Computed values

## CsCaBrCl₂ (P4/mbm, no. 127)
HSE06 results
remark: doubtful: it includes the strain energy of another functional's geometry
ΔE_mix vs. P4/mbm CsCaCl₃ and P4/mbm CsCaBr₃: 1.309 meV per atom